Computed values

We ran r2SCAN+rVV10 on the reaction Hf-O + CH3OH → Hf-OCH3 + H-O of one molecule with one Hf-O bond in glassy HfO₂ (at one 2.17 Å bond picked as typical, with the attacked Hf bonded to 7 O, and the leaving O to 4 Hf at angles of 101°, 106° and 130° to the bond, at the transition state) (remark: a learned potential made the glass; the attacked bond doesn't fully break; a higher saddle may lie on the way) and found that its Bader charge of the attacked Hf is 2.64 e, its Bader charge of the leaving O is -1.32 e, its Bader charge of the molecule's O is -1.20 e and its Bader charge of the transferred H is 0.60 e.
When the reaction Hf-N + HF → Hf-F + H-N of one molecule with one Hf-N bond in glassy Hf₂Si₂O₅N₂ (cleavage product of one typical scissile bond (2.21 Å), from attack at Hf bearing 5 O and 1 N, leaving-group N attached to 1 Si and 3 Hf at 99°, 104° and 120° to the original bond) is calculated with r2SCAN+rVV10 (remark: a learned potential made the glass; other bonds change too; the molecule splits at another bond first; the attacked bond doesn't fully break), the Bader charge of the attacked Hf is 2.69 e, the Bader charge of the leaving N is -1.82 e, the Bader charge of the molecule's F is -0.76 e and the Bader charge of the transferred H is 0.42 e.